Computed values

Within rev-vdW-DF2, WNi3 (Pm-3m) is found to have a DOS within ~0.2 eV of E$_F$ of 1.593 states/eV per atom, a mean carrier speed at the Fermi energy of 1.778 10⁵ m/s, a spin polarization ratio near the Fermi energy of 36.49 % and a largest on-site spin moment of 0.769 μB.

Within PBEsol, VPdS2 (P-6m2) is found to have a DOS within ~0.2 eV of E$_F$ of 0.537 states/eV per atom, a mean carrier speed at the Fermi energy of 3.213 10⁵ m/s, a Voigt–Reuss–Hill shear modulus of 60.78 GPa, a Hill Young's modulus E$_H$ of 158.1 GPa, an elastic stiffness constant C$_{11}$ of 187.3 GPa and an elastic stiffness constant C$_{12}$ of 60.60 GPa.

rhombohedral PdZr$_2$N (R$\bar{3}$m, #166) (lattice fixed to that of Ti$_2$PdN) was studied in HSE12+SOC, where its computed electronic band gap equals 0.00 eV.

Within MACE-MPA-0 (machine-learned potential), cubic SnNiRhCd (F$\bar{4}$3m, #216) is found to have an E$_{form}$ of -0.18 eV per atom.

Within MACE-MPA-0 (machine-learned potential), tetragonal Al$_4$Co$_5$Ge (P4/mmm, #123) (+1% [001] uniaxial strain) is found to have an E$_{strained}$ − E$_{unstrained}$ of 0.716 meV atom⁻¹ and a uniaxial tensile stress (negative in compression) of 1.923 GPa.

Within BEEF-vdW, tetragonal CoNiTa$_4$ (I422, #97) (+1% [001] uniaxial strain) is found to have a DOS within ~0.2 eV of E$_F$ of 0.969 states/eV per atom, an E$_{strained}$ − E$_{unstrained}$ of 1.459 meV atom⁻¹ and a uniaxial tensile stress (negative in compression) of 3.033 GPa.

Within PBEsol, tetragonal AgLi$_2$AsS$_4$ (I$\bar{4}$2m, #121) (biaxially strained by +4.5% in the (100) plane, cell otherwise fixed) (remark: without LO-TO splitting) is found to have a highest optical phonon frequency at Γ of 365 cm^-1.

triclinic GaAl$_2$Zn$_9$ (P$\bar{1}$, #2) was studied in vdW-DF3-opt1 (remark: doubtful: it includes the strain energy of another functional's geometry), where its energy relative to the composition-weighted average of Zn$_3$Al and Zn$_3$Ga in their C2/m forms equals 1.370 meV atom⁻¹.

Within PET-OMat-S (machine-learned potential), trigonal Zn$_2$Ag$_2$Ca$_3$P$_4$ (P$\bar{3}$m1, #164) (remark: without LO-TO splitting) is found to have a highest optical phonon frequency at Γ of 288 cm^-1.

Within r2SCAN, tetragonal Cu$_2$SrSiS$_4$ (I$\bar{4}$2m, #121) (+3.6% isotropic strain within the (001) plane) (remark: doubtful: two programs disagree under PBEsol) is found to have a lowest optical phonon frequency at Γ (imaginary shown as negative) of 29.42 cm^-1.

Within PBEsol+U, tetragonal VCu$_2$AuSe$_4$ (P$\bar{4}$2m, #111) is found to have an electron effective mass of 1.99 m_0.

Na2ZnGeSeS3 (Cm) was studied in LDA, where its computed electronic band gap equals 0.93 eV.

Mg4Cu2SnGe (P-6m2) was studied in r2SCAN, where its DOS within ~0.2 eV of E$_F$ equals 0.317 states/eV per atom.

Within PBEsol, monoclinic Fe$_2$MgO$_3$ (C2/m, #12) (at a pressure of 3 GPa) (remark: not the ground state) is found to have a magnetic moment per atom of 0.00 μB per atom.

Within PBEsol, BaCaBiBr (R-3m) is found to have a bulk modulus K of 29 GPa.

Within PET-OMat-S+D3(BJ) (machine-learned potential), Sc4Ga3N7 (Immm) is found to have a bulk modulus K of 207 GPa.